DFT results

Calculations on a-P<sub>2</sub>Ti<sub>2</sub>O<sub>9</sub>/GaN with DFT (r2SCAN) (remark: a learned potential made the glass) yield a mass density of the insulator of 2.40 g/cm³ and an insulator ε<sub>∞</sub> of 2.94.

Calculations on a-Al<sub>0.5</sub>Zr<sub>0.5</sub>O<sub>1.07</sub>N<sub>0.46</sub>/4H-SiC with DFT (r2SCAN) (remark: a learned potential made the glass) yield a mass density of the insulator of 4.34 g/cm³ and an insulator ε<sub>∞</sub> of 4.42.

Calculations on amorphous SrZrO3 on 4H-SiC with DFT (r2SCAN) (remark: a learned potential made the glass) yield a mass density of the insulator of 4.59 g/cm³ and an insulator ε<sub>∞</sub> of 3.54.

With DFT (r2SCAN), we obtain for amorphous BaTiO3 on 4H-SiC (remark: a learned potential made the glass) a mass density of the insulator of 4.27 g/cm³ and an insulator ε<sub>∞</sub> of 3.42.

With DFT (r2SCAN), we obtain for amorphous TaTbO4 on 4H-SiC (remark: a learned potential made the glass) a mass density of the insulator of 7.81 g/cm³ and an insulator ε<sub>∞</sub> of 3.91.

With DFT (r2SCAN), we obtain for a-P<sub>2</sub>Zr<sub>2</sub>O<sub>9</sub>/4H-SiC (remark: a learned potential made the glass) a mass density of the insulator of 3.29 g/cm³ and an insulator ε<sub>∞</sub> of 2.89.

Calculations on a-Al<sub>0.5</sub>Si<sub>0.5</sub>O<sub>1.07</sub>N<sub>0.46</sub>/4H-SiC with DFT (r2SCAN) (remark: a learned potential made the glass) yield a mass density of the insulator of 2.55 g/cm³ and an insulator ε<sub>∞</sub> of 2.74.

With DFT (r2SCAN), we obtain for amorphous Si0.8Zr0.2O2 on GaN (remark: a learned potential made the glass) a mass density of the insulator of 2.63 g/cm³ and an insulator ε<sub>∞</sub> of 2.40.